r2SCAN meta-GGA gives an In atom (neighbours O at 2.05, 2.15, 2.20 and 2.20 Å; H at 1.80 Å; nearest metal In at 3.28 Å; 1.8 Å from the defect) at interstitial H (charge -1; as H on metal; nearest metals In at 1.8 Å, Ga at 2.4 Å, In at 2.6 Å, In at 3.2 Å and Zn at 3.4 Å) in non-crystalline In–Ga–Zn oxide with [In]:[Ga]:[Zn] = 2:1:1 (remark: not checked against measurements; a learned potential made the glass; usually not the lowest form at this charge; includes a lasting rearrangement of the glass; without the cell's charged background, about 0.2 eV higher per unit of positive charge; with the core hole its sign may differ) an initial-state In 1s binding energy relative to the average for indium in the defect-free film of -0.12 eV and an initial-state ΔBE(In 1s) vs. the same atom without the defect of -0.07 eV. r²SCAN+rVV10 predicts that the reaction Si-C + H2 → Si-H + H-C of one molecule with one Si-C bond in a-SiOC (9 at.% C, H-free, Si₄₂C₁₀O₆₄ supercell) (at one 1.89 Å bond picked as typical, with the attacked Si bonded to 2 O and 2 C, and the leaving C to 4 Si at angles of 84°, 103° and 112° to the bond, with the molecule beside it, before it reacts) (remark: the glass is a bond-switching model) has a QTAIM charge of the attacked Si center of 3.02 e, a partial charge (Bader) on the leaving C of -2.69 e, a QTAIM charge of the molecule's attacking H atom of 0.00 e and an AIM charge on the hydrogen atom being transferred of 0.00 e. PBE0-D3(BJ) predicts that the gas-phase reaction BH2(OEt) → BH + EtOH (remark: not checked against measurements; the saddle lies below the separated products) has a single-step barrier height in enthalpy at 298 K of 453.1 kJ/mol and a one-step entropy change on activation at 298 K and 1 bar of 6 J/(mol K). LAK + Landauer transport gives an asymmetric Σ75 (3 4̄ 0)/(2 1̄1 10) coincidence site lattice boundary of 52.2° misorientation in CsCl-type RuAl with Al substituted for Ru (lowest-energy of the configurations sampled, 5.99 antisite atoms nm⁻²) (remark: the same calculation in r2SCAN missed its lab check on pure metals' clean boundaries; includes any change in the boundary's own structure; a lower structure may exist; may depend on the cell's size) an impurity-induced excess boundary resistance (resistance × area) of 1.39 fΩ m². r²SCAN ΔSCF on r²SCAN+rVV10 geometries gives a surface Hf atom (bonded to 6 O, and to O of the adsorbate; 1.9 Å below the adsorbate-free surface's top heavy atom; one of 2 alike) beside the adsorbed product of the step Mo(CO)6 → Mo(CO)5* + CO on hydroxylated monoclinic HfO₂ (1̄11) facet with 2.3 terminal OH and 2.3 μ-OH groups per nm² (areal coverage of 0.76 per square nanometer) (remark: its lab check passed, but had no case like this; the product may have lower forms; less sure for a transition metal in a compound) an EB(Hf 4f7/2) − EB(substrate Hf 4f7/2) of 0.17 eV, a Hf 4f7/2 core-level shift excluding final-state screening, relative to the same line of the substrate of 0.16 eV and a screening component of the substrate-referenced hafnium 4f7/2 binding-energy shift of 0.01 eV. ωB97M-V/SMD//B3LYP-D4 with no outer waters predicts that aqueous [Zn(C4H5NO4)(H2O)3] (octahedral, singlet, ligand bound by 1 amine N and 2 carboxyl O; ligand, in any protonation state: iminodiacetate) has an IAO partial charge of Zn of 1.55 e, an intrinsic atomic orbital charge on the iminodiacetate ligand of -1.74 e, a ⟨q_IAO⟩ of the H₂O ligands of 0.06 e and an intrinsic atomic orbital (IAO) charge of the most positive hydrogen of 0.433 e. HSE06 on r²SCAN geometries predicts that an O atom (bonded to 1 In and 2 Ga; 3.39 Å from the defect) at interstitial H (charge -1; as a hydroxyl; nearest metals Ga at 2.2 Å, Ga at 2.5 Å, Ga at 2.7 Å, Zn at 2.8 Å and In at 3.0 Å) in amorphous InGaZnO₄ (a-InGaZnO₄) (remark: such values missed their lab check; a learned potential made the glass; metals trap two of the electrons, and in HSE06 such forms are almost never as stable as charge +1; includes a lasting rearrangement of the glass) has a C_Q(¹⁷O) of 5.11 MHz. scalar-relativistic r²SCAN gives the isolated neutral Se–Cd diatomic system (Cd → Se (at rest), vs. E_lab, classical scattering on the repulsive part of V(r), lowest state found) (remark: not checked against measurements) a Sn at 242 eV of 536 eV Å², a Sn at 727 eV of 1040 eV Å², a Sn at 2423 eV of 1960 eV Å² and a Sn at 7270 eV of 3060 eV Å². r2SCAN meta-GGA gives interstitial Pd in ZrO2 (P42/nmc) (remark: this charge state isn't settled) a Q_Bader(Pd), q = +2 of 0.81 e. rev-vdW-DF2 gives CH3CH(CH3)N adsorbed on Cu(111) a net atoms-in-molecules (AIM) charge of the adsorbate of -0.66 e, a work-function difference between the surface with and without the adsorbate, one adsorbate per 0.9 nm² of -0.48 eV and a top harmonic vibrational frequency of the adsorbed species of 3009 cm-1. ωB97M-V without VV10//ωB97X-D3(BJ) gives gaseous Cu(acac)2 (name: bis(acetylacetonato)copper) (remark: not checked against measurements) a mean static electronic polarizability volume α′ of 25.3 Å^3. DD-PBE0 + transition-state theory with r²SCAN prefactors gives an interstitial H₂ molecule in a-InGaZnO of composition In:Ga:Zn = 1:1:4 (averaged over sites bordering voids) (remark: a learned potential made the glass; not checked against measurements) a log10 of the hop frequency (s⁻¹) of H₂ over its lowest migration barrier at 100 °C, q = 0 of 0.0, a log10 of the hop frequency (s⁻¹) of H₂ over its lowest migration barrier at 250 °C, q = 0 of 3.5 and a log10 of the hop frequency (s⁻¹) of H₂ over its lowest migration barrier at 400 °C, q = 0 of 5.4. rev-vdW-DF2 predicts that the reaction (MeCp)* + O* → cyclo[C(CH2)CHCHCHCH]* + OH* on Ir(111) (remark: not checked against measurements) has a ΔE of reaction with adsorbates at infinite separation of -0.23 eV. detailed balance with unit sticking on rev-vdW-DF2 gives SiI₄ adsorbed on CsCl-type RuSi(110) with Ru/Si termination (remark: this method missed its lab check on binding energies; a pose with a barely broken bond is lower; some starts fell apart, so it may be short-lived) a base-10 logarithm of the desorption rate constant in s⁻¹ at 200 °C of 3.2, a base-10 logarithm of the desorption rate constant in s⁻¹ at 300 °C of 5.5 and a base-10 logarithm of the desorption rate constant in s⁻¹ at 400 °C of 7.1. r²SCAN with HSE06 band edges gives an interstitial Ti atom in Cu₂O (Pn3̄m) (remark: a lower state may be missing; a charge may not be stable; a further charge may be stable) a maximum stable charge state of 3 e. HSE06 hybrid DFT gives a Cu atom occupying a Zn lattice site in B4 ZnO (charge 0, spin 1/2, about Cs symmetry, nucleus: Zn with 4 O at 1.96 to 1.99 Å, 3.17 Å from the atom with the most spin, mean of 2 alike) (remark: its structure isn't quite that of the measured centre; the isotropic part lacks core polarization) an isotropic hyperfine coupling constant of ⁶⁷Zn of -1.52 MHz and a ⁶⁷Zn anisotropic hyperfine constant b (A∥ = a + 2b) of -0.25 MHz. HSE06-D3(BJ)//r²SCAN+rVV10 with a ωB97M-V cluster correction predicts that the etch step (*O)2SiF(OH) + HF(g) + NH3(g) → (*O)2SiF2 + H2O(g) + NH3(g) (HF replacing OH, with NH3 as the proton's relay) on α-quartz SiO₂(0001) with a silanol number of 9.7 OH/nm² (all geminal) (periodic slab with a lateral area of 1.44 nm²) (remark: r2SCAN+rVV10 missed its lab check on barriers; a higher saddle may lie on the way; the saddle covers only a later part of the step; the saddle covers only part of the step; the saddle may be that of another motion) has an Ea,rev (from an intermediate) of 0.36 eV. r2SCAN meta-GGA predicts that H interstitial in amorphous In-Ga-Zn-O (In:Ga:Zn = 2:2:1) (mean over samples, Fermi level at the conduction band minimum, against ½H₂) (remark: a learned potential made the glass; the activation energy is too high, to judge by measurements) has a sum of the lowest formation energy and the long-range migration barrier, charge +1 of 0.08 eV. PBE0-D3(BJ) predicts that gaseous SnCl2(OH)2 has a molecular dipole of 0.63 D, a HOMO level of -9.53 eV, a calculated H-L gap of 7.03 eV, a zero-point vibrational correction of 75.4 kJ/mol, a S⦵(298 K) of 390 J/(mol K) and a harmonic frequency of the strongest IR band of 3893 cm-1. r2SCAN meta-GGA gives the 12 non-hydroxyl O atoms (those within 4 Å of the defect) at interstitial H (charge -1; as a hydroxyl; nearest metals In at 2.4 Å, Zn at 2.5 Å, In at 2.5 Å, In at 2.8 Å and In at 2.9 Å) in non-crystalline In–Ga–Zn oxide with [In]:[Ga]:[Zn] = 4:1:1 (remark: not checked against measurements; a learned potential made the glass; metals trap two of the electrons, and in HSE06 such forms are almost never as stable as charge +1; includes a lasting rearrangement of the glass; without the cell's charged background, about 0.2 eV higher per unit of positive charge) an average defect-induced change in the initial-state O 1s binding energy of the same atoms of -0.20 eV. optB88-vdW//r²SCAN+rVV10 gives the reaction Ru(tmm)(CO)3 → Ru(tmm)(CO)2* + CO* (Ru(tmm)(CO)3 = tricarbonyl(trimethylenemethane)ruthenium) at a full inhibitor layer of trimethoxy(propyl)silane (bound by Si(nPr)(OMe)3 → SiC5H13O2* + CH3O*; 1.3 per nm²) on bare C54 TiSi₂(001) surface (lateral cell area: 1.57 nm²) (remark: not checked against measurements; the inhibitors move aside, over an unknown barrier; the slab has a lower form; the top may be a constrained point on the way into the layer) a saddle-point energy relative to the isolated reactants of -0.55 eV and a shift of the transition-state energy by the inhibitor, inhibited less uninhibited surface, each at its best site of 1.64 eV. rev-vdW-DF2 predicts that an ordered monolayer of the carboxylic acid C13H10O2 (R-COOH → RCOO* + H*, R = biphenyl-4-yl, H* on a surface anion) on bare anatase TiO2(101) (5.17 molecules per nm², 2 per cell) (remark: not checked against measurements; protons moved, so the layer isn't quite the equation's product) has a reaction energy per molecule relative to the uncoated surface and gas-phase molecules (negative = favorable) of -1.45 eV and a grafting energy per unit area from the vapour onto the ungrafted surface (negative = favourable) of -7.5 eV/nm². HSE06 ΔSCF on r²SCAN geometries gives a Ga atom (neighbours O at 1.79, 1.89, 1.95, 2.04 and 2.18 Å; nearest metal Ga at 2.96 Å; 2.4 Å from the defect) at interstitial H (charge +1; as a hydroxyl; nearest metals Ga at 2.4 Å, Ga at 2.5 Å, Ga at 2.6 Å, Ga at 2.6 Å and In at 2.7 Å) in amorphous In-Ga-Zn oxide (In:Ga:Zn = 1:4:1) (remark: not checked against measurements; a learned potential made the glass; without the cell's charged background, about 0.2 eV higher per unit of positive charge) a ΔEB(Ga 2p) with respect to the pristine-film Ga average of 0.38 eV. LAK on r²SCAN geometries predicts that an In atom (bonded to 5 O; 3.03 Å from the defect) at interstitial H (charge +1; as a hydroxyl; nearest metals Zn at 2.5 Å, In at 2.7 Å, In at 2.7 Å, In at 2.7 Å and Zn at 2.9 Å) in non-crystalline In–Ga–Zn oxide with [In]:[Ga]:[Zn] = 2:1:3 (remark: such values missed their lab check, which had only other elements; a learned potential made the glass; includes a lasting rearrangement of the glass) has a QCC C_Q for In-115 of 227 MHz. r²SCAN+rVV10//rev-vdW-DF2 gives IrH* + H* → Ir* + H₂* over the Al/Ir-terminated IrAl (110) surface (remark: the same calculation in rev-vdW-DF2 missed its lab check; no saddle was found on the path) a barrier along the proposed path, relative to the separately adsorbed reactants of 1.36 eV. r²SCAN-D4//ωB97X-D3(BJ) predicts that the gas-phase dissociative ionization e⁻ + c-Si5H10 → H9Si5 (SMILES [SiH]1[SiH2][SiH2][SiH2][SiH2]1) + H⁺ + 2 e⁻ (parent molecule: cyclopentasilane) (remark: not checked against measurements) has a thermochemical reaction threshold ΔE(0 K) of 17.06 eV. LDA on r²SCAN+rVV10 geometries predicts that free-standing rs-MgO(110) (bulk space group Fm-3m, thickness of 10 cation layers) (2×2 cell, with 1 × (3 O replaced by 2 N) on each face per 50 Å² cell) (remark: not checked against measurements) has a surface energy (mean of both faces, relative to the crystal and free NH3 and H2O at 0 K) of 5.04 J/m^2, an energy relative to the bulk rock salt (Fm-3m) phase and free NH3 and H2O at 0 K of 779.5 meV per cation, a formation energy from the clean slab per 2 N substituted for 3 O (NH₃ consumed, H₂O released, negative if exothermic) of 7.698 eV and an unsigned vacuum potential jump ΔV_vac between opposite faces of 0.01 eV. HSE06 hybrid DFT gives interstitial H near the Si(001)/Si₃N₄ interface (0.3 Å into the Si from interface 2, bonded to 1 N at charge +1, bonded to 1 N at charge -1) (remark: one site in one model; the H stays a proton, with its electrons on the stack's own atoms) a total spin moment in charge state 0 of 1 μB, a length of the shortest bond formed by the H atom, with N, charge state 0 of 1.014 Å, an intrinsic atomic orbital charge, H atom, q = 0 of 0.30 e and a largest atomic Hirshfeld spin population, on Si, charge state 0 of 0.44 μB. harmonic transition-state theory on rev-vdW-DF2 gives the reaction Ru(PhEt)(chd)* → Ru(chd)* + PhEt* on Ru(0001) precovered with 5.0 H per nm² (1.59 nm² cell, PhEt: ethylbenzene, chd: 1,3-cyclohexadiene) (remark: this method missed its lab check on clean surfaces' barriers; the search may have missed a lower arrangement of the layer; the path may rise further; only an estimate, as no saddle converged; may be too fast, as any rise to the separated fragments isn't counted) a decadic logarithm of the forward rate coefficient in s⁻¹ at 200 °C of 3.2, a decadic logarithm of the forward rate coefficient in s⁻¹ at 300 °C of 4.8 and a decadic logarithm of the forward rate coefficient in s⁻¹ at 400 °C of 5.9. r²SCAN+rVV10 + spin-orbit coupling gives As substituting for Se in free-standing monolayer 1T-ZrSe₂ (remark: depends on the cell's size; one charge is never the lowest in HSE06 (negative U); such values missed their lab check) a (1+/0) CTL above the VBM of -0.39 eV, a (1+/0) CTL below the CBM of 1.08 eV and a charge-state transition energy E(+1/0) on the absolute vacuum scale of -6.22 eV. Experimentally, ZnSe (F-43m) has a defect level above the valence band of 1.75 eV (for Ti, donor (0/+), substitutional on cation site). r²SCAN with HSE06 band edges gives Ti on Zn's site in zinc-blende ZnSe (F-43m) (remark: less sure for a partly filled d or f shell; the host's gap may be too narrow; this method missed its lab check) a (2+/1+) CTL above the VBM of 0.66 eV, a (2+/1+) CTL below the CBM of 1.76 eV, a (1+/0) CTL above the VBM of 1.48 eV and a (1+/0) CTL below the CBM of 0.94 eV. rev-vdW-DF2 predicts that the decomposition H₂O* → OH* + H* over Si-terminated PtSi(011), indexed with b < a < c (remark: not checked against measurements) has a ΔE of reaction with adsorbates at infinite separation of -1.58 eV.